Simulation summary

| crystal | symmetry | theory | result |
|---|---|---|---|
| CuZnSi4O10 | P4/ncc | r2SCAN | VB1–VB2 splitting in the spin channel of the VBM 0.00 eV |
| NaCoNbSe3 | P2_1/m | r2SCAN | VB1–VB2 splitting in the spin channel of the VBM 0.15 eV |
| K2WCl4F2 | C2/m | r2SCAN+U+rVV10 | VB1–VB2 splitting in the spin channel of the VBM 0.56 eV |
| MnF2 | P42/nmc | r2SCAN+U | VB1–VB2 splitting in the spin channel of the VBM 0.16 eV |
| Rb4Ni3F10 | I4/mmm | r2SCAN+U | VB1–VB2 splitting in the spin channel of the VBM 0.00 eV |
| K3ThU2O9 | P3m1 | r2SCAN+U | VB1–VB2 splitting in the spin channel of the VBM 1.02 eV; separation of the valence-band edges of the two spin channels 0.96 eV |
| Tl3Co2PaO6 | C2/m | r2SCAN+U | VB1–VB2 splitting in the spin channel of the VBM 0.00 eV |
| CsCmO2 | P6_3/mmc | r2SCAN | VB1–VB2 splitting in the spin channel of the VBM 0.00 eV |
| BaRhTeO6 | P312 | r2SCAN | VB1–VB2 splitting in the spin channel of the VBM 0.00 eV |
| K2VCl4F2 | C2/m | r2SCAN+U | VB1–VB2 splitting in the spin channel of the VBM 0.10 eV |
| RbCrSnO4 | Pm | r2SCAN+U | VB1–VB2 splitting in the spin channel of the VBM 0.17 eV |
| GdNbO4 | I41/a | r2SCAN | VB1–VB2 splitting in the spin channel of the VBM 0.00 eV |
| C13H18Cl2FeN4O | P1 | r2SCAN+rVV10 | VB1–VB2 splitting in the spin channel of the VBM 2.66 eV; separation of the valence-band edges of the two spin channels 1.26 eV |
| brownmillerite-type La2Co2O5 | - | r2SCAN+U | VB1–VB2 splitting in the spin channel of the VBM 0.00 eV |
| Cs2VPoSe2 | C2/m | r2SCAN+rVV10 | VB1–VB2 splitting in the spin channel of the VBM 0.01 eV |
| Ti2TaO6 | C2/m | r2SCAN+U | VB1–VB2 splitting in the spin channel of the VBM 2.41 eV |
| Ba3LaAl2O8 | P2/c | r2SCAN | VB1–VB2 splitting in the spin channel of the VBM 0.00 eV |
| Ca2AlRuO6 | C2/m | r2SCAN | VB1–VB2 splitting in the spin channel of the VBM 0.00 eV |
| MnRh2Se4 | Fd-3m | r2SCAN | VB1–VB2 splitting in the spin channel of the VBM 0.00 eV |
| ZnMoF6 | P-31c | r2SCAN+U | VB1–VB2 splitting in the spin channel of the VBM 0.00 eV |
| Tl2CdCoF6 | R-3m | r2SCAN+U | VB1–VB2 splitting in the spin channel of the VBM 0.00 eV |
| RbNp(PO4)2 | P-3 | r2SCAN | VB1–VB2 splitting in the spin channel of the VBM 0.25 eV; separation of the valence-band edges of the two spin channels 0.71 eV |
| NaCuNpSe3 | Cmcm | r2SCAN | VB1–VB2 splitting in the spin channel of the VBM 0.00 eV |
| CsCoHP3O10 | C2 | r2SCAN+U | VB1–VB2 splitting in the spin channel of the VBM 0.13 eV |